| formula | symmetry | system | method | remark | result | experiment |
|---|---|---|---|---|---|---|
| Ni₄Cd₃Si₃ | Pm, monoclinic | - | DFT (PBEsol) | - | density of states within about 0.2 eV of the Fermi level 0.283 states/eV per atom | - |
| Ga₂Al₂N₃As | Cm, monoclinic | biaxially strained by +3% in the (010) plane | revPBE | - | density of states within about 0.2 eV of the Fermi level 0.088 states/eV per atom | - |
| HfAl | P6̄m2, hexagonal | - | revPBE | - | density of states within about 0.2 eV of the Fermi level 1.117 states/eV per atom; mean Fermi velocity 3.659 10⁵ m/s | - |
| ZrTaSi₄ | F222, orthorhombic | lattice fixed to that of TiTaSi₄ | PBE+SOC | - | density of states within about 0.2 eV of the Fermi level 0.193 states/eV per atom | - |
| ZrPtNi₂Si₄ | Pm, monoclinic | +1.5% shear deformation between [010] and [001] | DFT (PBEsol) | - | density of states within about 0.2 eV of the Fermi level 0.396 states/eV per atom; energy relative to the unstrained cell 0.629 meV/atom; shear stress 0.923 GPa | - |
| V₂AlC MAX phase | - | -1.2% axial strain in the [112̄0] direction | DFT (r2SCAN) | - | density of states within about 0.2 eV of the Fermi level 0.534 states/eV per atom; energy relative to the unstrained cell 1.645 meV/atom; uniaxial stress, positive in tension -3.775 GPa | - |
| SnCuPF | P4/mmm, tetragonal | +4.5% shear deformation between [001] and [100] | DFT (PBEsol) | - | density of states within about 0.2 eV of the Fermi level 0.141 states/eV per atom; energy relative to the unstrained cell 2.175 meV/atom; shear stress 0.908 GPa | - |
| VMoSiN | R3m, rhombohedral | pressure: 1.5 GPa | WC | - | density of states within about 0.2 eV of the Fermi level 0.669 states/eV per atom; mean Fermi velocity 3.279 10⁵ m/s | - |
| MnNbSe₄ | P6̄m2, hexagonal | - | rev-vdW-DF2 | - | density of states within about 0.2 eV of the Fermi level 0.832 states/eV per atom; spin polarisation near the Fermi level -28.31 %; largest spin moment on one atom 2.517 μB | - |
| face-centered cubic Li | - | - | optB88-vdW | - | density of states within about 0.2 eV of the Fermi level 0.492 states/eV per atom; mean Fermi velocity 7.952 10⁵ m/s; shear modulus (Hill average) 5.51 GPa; Young's modulus (Hill average) 14.59 GPa; elastic constant C11 15.34 GPa; elastic constant C12 13.08 GPa | Li (phase not stated): shear modulus = 4.2 GPa (83 K, low reliability), Young's modulus = 11.5 GPa (83 K, low reliability) |
| TaMoN₂ | P6₃/mmc, hexagonal | biaxially strained by +1.5% in the (101̄0) plane | DFT (r2SCAN) | - | density of states within about 0.2 eV of the Fermi level 0.255 states/eV per atom; energy relative to the unstrained cell 11.60 meV/atom; mean in-plane stress, positive in tension 11.73 GPa | - |
| AgSn₄ | P6̄m2, hexagonal | - | RPBE | doubtful | density of states within about 0.2 eV of the Fermi level 0.401 states/eV per atom | - |
| TiSe₂ | - | free-standing 2D crystal | r²SCAN+rVV10 | - | density of states within about 0.2 eV of the Fermi level 0.254 states/eV per atom | - |
| BaNiS₂ | P4/nmm, tetragonal | - | DFT (PBE) | - | density of states within about 0.2 eV of the Fermi level 0.491 states/eV per atom | - |
| Co₂NCl | P3m1, trigonal | - | MS2 | - | density of states within about 0.2 eV of the Fermi level 0.484 states/eV per atom; mean Fermi velocity 3.567 10⁵ m/s; spin polarisation near the Fermi level 14.51 %; largest spin moment on one atom 1.841 μB | - |
| costibite (CoSbS) | - | - | DFT (LDA) | - | density of states within about 0.2 eV of the Fermi level 0.179 states/eV per atom | - |
| TiNbCN | P4/mmm, tetragonal | lattice fixed to that of HfNbCN | rSCAN | - | density of states within about 0.2 eV of the Fermi level 0.416 states/eV per atom; mean Fermi velocity 6.839 10⁵ m/s | - |
| WNb | Pm-3m | - | DFT (r2SCAN) | - | density of states within about 0.2 eV of the Fermi level 0.596 states/eV per atom; mean Fermi velocity 8.031 10⁵ m/s | - |
| Mg₄OsN₄ | P4̄3m, cubic | - | DFT (LDA) | - | density of states within about 0.2 eV of the Fermi level 0.839 states/eV per atom | - |
| Mn₃WP₂As₂ | Pm, monoclinic | biaxially strained by +2.4% in the (001) plane | DFT (LDA) | - | density of states within about 0.2 eV of the Fermi level 0.630 states/eV per atom; spin polarisation near the Fermi level -14.18 %; largest spin moment on one atom 1.928 μB | - |
| Nb₃V₃SnGe | Pmm2, orthorhombic | uniaxial [010] strain of -2.4%, laterally clamped | DFT (PBE) | - | density of states within about 0.2 eV of the Fermi level 1.306 states/eV per atom; energy relative to the unstrained cell 7.425 meV/atom; uniaxial stress, positive in tension -6.372 GPa | - |
| CuGeSeTe | P4/mmm, tetragonal | - | DFT (PBEsol) | - | density of states within about 0.2 eV of the Fermi level 0.448 states/eV per atom; mean Fermi velocity 6.373 10⁵ m/s; shear modulus (Hill average) 35.40 GPa; Young's modulus (Hill average) 91.13 GPa; elastic constant C11 123.5 GPa; elastic constant C12 73.76 GPa | - |
| NbWS₂Te₂ | P3m1, trigonal | +2.4% axial strain in the [11̄00] direction | PBE+D3(BJ) | - | density of states within about 0.2 eV of the Fermi level 0.642 states/eV per atom; energy relative to the unstrained cell 5.206 meV/atom; uniaxial stress, positive in tension 3.388 GPa | - |
| PtNi2 | Immm | - | DFT (r2SCAN) | - | density of states within about 0.2 eV of the Fermi level 1.136 states/eV per atom; mean Fermi velocity 3.223 10⁵ m/s; spin polarisation near the Fermi level -74.57 %; largest spin moment on one atom 0.829 μB | - |
| HfTaSnS₆ | P3m1, trigonal | pressure: 3 GPa | PBE+SOC | - | density of states within about 0.2 eV of the Fermi level 0.248 states/eV per atom | - |
| Heusler Co₂FeSi | - | - | DFT (LDA) | doubtful | density of states within about 0.2 eV of the Fermi level 1.207 states/eV per atom; spin polarisation near the Fermi level -64.37 % | - |
| TiNbCo₆ | P6̄m2, hexagonal | - | optB86b-vdW | - | density of states within about 0.2 eV of the Fermi level 1.135 states/eV per atom; largest spin moment on one atom 0.000 μB | - |
| ordered EuS₀.₅Te₀.₅ | P4/mmm, tetragonal | - | SCAN | doubtful | density of states within about 0.2 eV of the Fermi level 0.422 states/eV per atom; spin polarisation near the Fermi level 96.49 % | - |
| ZrHg₃ | Pm3̄m, cubic | lattice fixed to that of ZrIr₃ | SCAN | - | density of states within about 0.2 eV of the Fermi level 0.584 states/eV per atom; mean Fermi velocity 4.349 10⁵ m/s | - |
| CoAgZn₂ | P4/mmm, tetragonal | under biaxial strain of +1% in the (001) plane, other dimensions fixed | PW91 | doubtful | density of states within about 0.2 eV of the Fermi level 0.515 states/eV per atom | - |
| TaV₃C₄ | Cmmm, orthorhombic | - | TPSS | - | density of states within about 0.2 eV of the Fermi level 0.493 states/eV per atom | - |
| TiN | - | - | DFT (PBEsol) | - | density of states within about 0.2 eV of the Fermi level 0.400 states/eV per atom; mean Fermi velocity 7.373 10⁵ m/s; shear modulus (Hill average) 200.3 GPa; Young's modulus (Hill average) 492.1 GPa; elastic constant C11 643.0 GPa; elastic constant C12 131.6 GPa | shear modulus = 173 GPa (Brillouin scattering), Young's modulus = 350 GPa, C11 = 631 GPa (cubic), C12 = 165 GPa (cubic) |